{"formula": "InSe", "case": "two-dimensional crystal, both in-plane lattice constants changed by +2.4%", "xc": "DFT-PBE", "mean nearest-neighbour distance [Å]": 2.700, "geometric thickness (center to center of the outermost atoms) [Å]": 5.275, "minimum first-shell distance around Se [Å]": 2.700, "first-shell Se bond distance (max.) [Å]": 2.700}